Simulation summary

| compound | space group | system | functional | valence band maximum below the vacuum level [eV] |
|---|---|---|---|---|
| LiEu4C3N6I3(11-22) surface | P63/mmc | outermost layer a half layer of Eu, subsurface a half layer of I, a half layer of N, a half layer of LiC, a half layer of N, a half layer of I, a half layer of Eu and N, from the bulk band edges | r²SCAN | 2.61 |
| orthorhombic magnesium germanium nitride(110) surface | Pna21 | outermost layer MgN, subsurface Mg, from the bulk band edges | r²SCAN | 5.44 |
| Y13La3O24(21-1) surface | C2 | outermost layer 3 O, subsurface 6 O, from the bulk band edges | r²SCAN | 5.75 |
| CaSrBa2Se4(20-1) surface | P2/m | outermost layer a half layer of SrCa, subsurface Se, from the bulk band edges | r²SCAN+rVV10 | 4.10 |
| LaSr2SbO6(001) surface | P21/c | outermost layer O, subsurface O and LaSb, from the bulk band edges | HSE | 6.09 |
| RbVF4·2H2O | C2/c | (11-1) surface, ending in Rb over H, from the bulk band edges | r²SCAN+U | 4.48 |
| tetragonal silver indium diselenide(101) surface | - | outermost layer Se, subsurface In, Se and In, from the bulk band edges | r²SCAN+rVV10 | 5.65 |
| SrZnPdF6 | P312 | (10-11) surface, ending in F over F and Pd, from the bulk band edges | HSE | 7.84 |
| cubic cesium silver antimony chloride(100) surface | - | outermost layer a half layer of Cs2Cl2, subsurface AgSbCl4, from the bulk band edges | HSE | 4.44 |
| K2NaCo(CN)6 | P21/c | (010) surface, ending in N over CN and C, from the bulk band edges | HSE | 9.42 |
| As2SeS2(110) surface | P21/c | outermost layer a half layer of S, subsurface As, a half layer of S, As, S, As, a half layer of S and Se, from the bulk band edges | HSE | 6.02 |
| Co2K3F7(100) surface | C2 | outermost layer F, subsurface K, from the bulk band edges | HSE | 5.24 |
| GaInMnF6(0001) surface | P312 | outermost layer a half layer of In, subsurface 3 F, from the bulk band edges | r²SCAN+U | 5.99 |
| RhSr8Si2O14(100) surface | C2 | outermost layer O, subsurface O and Sr, from the bulk band edges | r²SCAN | 4.03 |
| Ruddlesden-Popper barium orthostannate(110) surface | - | outermost layer a half layer of O, subsurface Ba2SnO2, from the bulk band edges | r²SCAN | 5.86 |
| Ga4MnMgSe8(110) surface | P-4 | outermost layer a half layer of Ga2Se4, subsurface MgMnGa2Se4, from the bulk band edges | HSE | 7.09 |
| Sn2TiO4(110) surface | P42/mbc | outermost layer Sn, subsurface O, from the bulk band edges | HSE | 4.96 |
| antifluorite rubidium selenide(110) surface | - | outermost layer a half layer of Rb2Se, subsurface Rb2Se, from the bulk band edges | r²SCAN+rVV10 | 3.74 |
| Mn4NiO8(20-1) surface | C2/m | outermost layer a half layer of Ni, subsurface 2 O, from the bulk band edges | HSE | 6.14 |
| BiLuO4(010) surface | C2/c | outermost layer 2 O, subsurface Lu, from the bulk band edges | r²SCAN | 7.79 |
| RhSr2F8(110) surface | C2/m | outermost layer F, subsurface Sr, from the bulk band edges | HSE | 7.89 |
| SnAu2F8(1-11) surface | P-1 | outermost layer F, subsurface F and AuF, from the bulk band edges | HSE | 9.66 |
| Sn2FeMgO6(1-11) surface | P1 | outermost layer O, subsurface 2 O, from the bulk band edges | r²SCAN+U | 5.97 |
| TaTlS3(101) surface | Pnma | outermost layer S, subsurface Tl, from the bulk band edges | HSE | 5.97 |